## NbN in Fm-3m, in shear on (111) along [-1-12], other stresses relaxed
r2SCAN meta-GGA results
remark: in r2SCAN the structure is unstable, or nearly so, even before it's strained
volumetric strain at a shear strain of 1.4%: 0.0 %
volumetric strain at a shear strain of 3.5%: 0.0 %
volumetric strain at a shear strain of 7%: 0.2 %
volumetric strain at a shear strain of 10.5%: 0.5 %
volumetric strain at a shear strain of 14%: 0.9 %
volumetric strain at a shear strain of 17.5%: 1.4 %

## Ni2Al3 in No. 164, D513 structure, in tension along [10-10], other stresses relaxed
r2SCAN meta-GGA results
volume change at 1% tensile strain: 0.6 %
volume change at 2.5% tensile strain: 1.4 %
volume change at 5% tensile strain: 2.8 %
volume change at 7.5% tensile strain: 4.1 %
volume change at 10% tensile strain: 5.3 %
volume change at 12.5% tensile strain: 6.4 %

## Ni3Al in No. 221, L12 structure, in shear on (111) along [11-2], other stresses relaxed
DFT (PBEsol) results
remark: past the first instability in PBEsol
volumetric strain at a shear strain of 14%: 0.1 %
volumetric strain at a shear strain of 17.5%: 0.2 %
volumetric strain at a shear strain of 21%: 0.3 %
volumetric strain at a shear strain of 24.5%: 0.4 %

## CdTe in F-43m, in uniaxial strain normal to (100), lateral lattice held
r2SCAN meta-GGA results
remark: past the first instability in r2SCAN
volume change at 45% tensile strain: 45.0 %
volume change at 48% tensile strain: 48.0 %
volume change at 51% tensile strain: 51.0 %
volume change at 54% tensile strain: 54.0 %
volume change at 57% tensile strain: 57.0 %

## TiAl in P4/mmm, L10 structure, in compression along [110], other stresses relaxed
r2SCAN meta-GGA results
relative volume change at 0.8% compressive strain: -0.4 %
relative volume change at 2% compressive strain: -0.9 %
relative volume change at 4% compressive strain: -2.0 %
relative volume change at 6% compressive strain: -3.0 %
relative volume change at 8% compressive strain: -4.1 %
relative volume change at 10% compressive strain: -5.2 %

## Si3N4 in No. 159, α-Si3N4-type structure, in tension along [0001], other stresses relaxed
r2SCAN meta-GGA results
volume change at 1% tensile strain: 0.6 %
volume change at 2.5% tensile strain: 1.4 %
volume change at 5% tensile strain: 2.7 %
volume change at 7.5% tensile strain: 4.0 %
volume change at 10% tensile strain: 5.3 %
volume change at 12.5% tensile strain: 6.6 %

## CoSi2 in No. 225, fluorite-type structure, under a constant hydrostatic tension of 2 GPa, in shear on (001) along [110], other stresses relaxed, stress and strain counted from the hydrostatic state
r2SCAN meta-GGA results
remark: past the first instability in r2SCAN
volumetric strain at a shear strain of 14%: 0.6 %

## AuAl2 in No. 225, fluorite-type structure, in shear on (001) along [110], other stresses relaxed
r2SCAN meta-GGA results
remark: past the first instability in r2SCAN
volumetric strain at a shear strain of 14%: -0.1 %
volumetric strain at a shear strain of 17.5%: 0.0 %
volumetric strain at a shear strain of 21%: 0.0 %
volumetric strain at a shear strain of 22.8%: 0.2 %
volumetric strain at a shear strain of 24.5%: 0.4 %
volumetric strain at a shear strain of 26.2%: 0.6 %

## TaSi2 in No. 180, C40 structure, in tension along [0001], other stresses relaxed
r2SCAN meta-GGA results
volume change at 1% tensile strain: 0.6 %
volume change at 2.5% tensile strain: 1.4 %
volume change at 5% tensile strain: 2.8 %
volume change at 7.5% tensile strain: 4.2 %
volume change at 10% tensile strain: 5.9 %
volume change at 12.5% tensile strain: 7.7 %

## Nb in No. 229, in shear on (110) along [1-10], other stresses relaxed
r2SCAN meta-GGA results
remark: past the first instability in r2SCAN
volumetric strain at a shear strain of 7%: 0.2 %
volumetric strain at a shear strain of 10.5%: 0.4 %
volumetric strain at a shear strain of 14%: 0.7 %
volumetric strain at a shear strain of 17.5%: 1.1 %
volumetric strain at a shear strain of 19.2%: 1.3 %
volumetric strain at a shear strain of 21%: 1.5 %

## BAs in No. 216, in shear on (001) along [110], other stresses relaxed
r2SCAN meta-GGA results
volumetric strain at a shear strain of 21%: 2.7 %
volumetric strain at a shear strain of 24.5%: 4.1 %
volumetric strain at a shear strain of 26.2%: 5.0 %
volumetric strain at a shear strain of 26.7%: 5.4 %
volumetric strain at a shear strain of 27.1%: 5.7 %
volumetric strain at a shear strain of 27.6%: 6.1 %

## Al3Sc in Pm-3m, L12 structure, under a constant hydrostatic tension of 2 GPa, in tension along [100], other stresses relaxed, stress and strain counted from the hydrostatic state
r2SCAN meta-GGA results
volume change at 1% tensile strain: 0.7 %
volume change at 2.5% tensile strain: 1.8 %
volume change at 5% tensile strain: 3.7 %
volume change at 7.5% tensile strain: 5.6 %
volume change at 10% tensile strain: 7.3 %

## BeSe in No. 216, in shear on (111) along [11-2], other stresses relaxed
r2SCAN meta-GGA results
volumetric strain at a shear strain of 1.4%: 0.0 %
volumetric strain at a shear strain of 3.5%: 0.0 %
volumetric strain at a shear strain of 7%: 0.0 %
volumetric strain at a shear strain of 10.5%: -0.1 %
volumetric strain at a shear strain of 14%: -0.1 %
volumetric strain at a shear strain of 17.5%: -0.3 %

## ZrSi2 in No. 63, C49 structure, axes c < a < b, in tension along [100], other stresses relaxed
r2SCAN meta-GGA results
volume change at 1% tensile strain: 0.4 %
volume change at 2.5% tensile strain: 1.1 %
volume change at 5% tensile strain: 2.3 %
volume change at 7.5% tensile strain: 3.5 %

## Re in No. 194, in tension along [0001], other stresses relaxed
r2SCAN meta-GGA results
remark: in r2SCAN the structure is unstable, or nearly so, even before it's strained
volume change at 1% tensile strain: 0.5 %
volume change at 2.5% tensile strain: 1.4 %
volume change at 5% tensile strain: 2.9 %
volume change at 7.5% tensile strain: 4.5 %
volume change at 10% tensile strain: 6.1 %
volume change at 12.5% tensile strain: 7.6 %

## Mo in No. 229, ordered alloy formed by replacing 1 out of every 16 Mo atoms with W, neutral Mo15W cell of symmetry Pm-3m, in tension along [100], other stresses relaxed
r2SCAN meta-GGA results
volume change at 1% tensile strain: 0.5 %
volume change at 2.5% tensile strain: 1.3 %
volume change at 5% tensile strain: 2.6 %
volume change at 7.5% tensile strain: 3.7 %
volume change at 10% tensile strain: 4.7 %
volume change at 12.5% tensile strain: 5.4 %

## Cu in No. 225, ordered alloy formed by replacing 1 out of every 16 Cu atoms with Cd, neutral Cu15Cd cell of symmetry Im-3m, in tension along [110], other stresses relaxed
r2SCAN meta-GGA results
volume change at 1% tensile strain: 0.3 %
volume change at 2.5% tensile strain: 0.7 %
volume change at 5% tensile strain: 1.1 %
volume change at 6.2% tensile strain: 1.3 %
volume change at 7.5% tensile strain: 1.3 %
volume change at 10% tensile strain: 1.2 %

## RuSi in Pm-3m, in uniaxial strain normal to (111), lateral lattice held
r2SCAN meta-GGA results
remark: past the first instability in r2SCAN
volume change at 27% tensile strain: 27.0 %
volume change at 30% tensile strain: 30.0 %
volume change at 33% tensile strain: 33.0 %
volume change at 36% tensile strain: 36.0 %
volume change at 39% tensile strain: 39.0 %
volume change at 42% tensile strain: 42.0 %

## CuBe in No. 221, in shear on (112) along [-1-11], other stresses relaxed
r2SCAN meta-GGA results
remark: the structure may change to another form before the highest stress
volumetric strain at a shear strain of 24.5%: 1.3 %
volumetric strain at a shear strain of 26.2%: 1.4 %
volumetric strain at a shear strain of 28%: 1.6 %
volumetric strain at a shear strain of 28.6%: 1.6 %
volumetric strain at a shear strain of 29.2%: 1.6 %
volumetric strain at a shear strain of 30.3%: 1.7 %

## NbC in No. 225, in shear on (110) along [1-10], other stresses relaxed
r2SCAN meta-GGA results
volumetric strain at a shear strain of 1.4%: 0.0 %
volumetric strain at a shear strain of 3.5%: 0.2 %
volumetric strain at a shear strain of 7%: 0.7 %

## SnS2 in P-3m1, 1T polytype, in tension along [2-1-10], other stresses relaxed
r²SCAN+rVV10 results
volume change at 15% tensile strain: 4.9 %

## AlAs in F-43m, in biaxial tension in (100), equal strains in the plane, free along its normal
r2SCAN meta-GGA results
relative volume change at 12% biaxial strain: 9.1 %
relative volume change at 14% biaxial strain: 10.0 %
relative volume change at 16% biaxial strain: 10.9 %
relative volume change at 18% biaxial strain: 11.4 %
relative volume change at 20% biaxial strain: 10.7 %
relative volume change at 22% biaxial strain: 9.6 %

## RhSi in No. 198, B20 structure, in tension along [100], other stresses relaxed
r2SCAN meta-GGA results
volume change at 6.2% tensile strain: 2.4 %
volume change at 7.5% tensile strain: 3.1 %

## VAl3 in I4/mmm, D022 structure, in shear on (001) along [110], other stresses relaxed
r2SCAN meta-GGA results
remark: run without spin, though a magnetic state lies lower at the highest stress; past the first instability in r2SCAN
volumetric strain at a shear strain of 21%: 3.9 %
volumetric strain at a shear strain of 24.5%: 5.1 %
volumetric strain at a shear strain of 28%: 6.4 %